DFT results

According to r²SCAN+rVV10, Rb2TiSb2 (Ibam) has an energy separation between the two highest valence bands of 0.84 eV.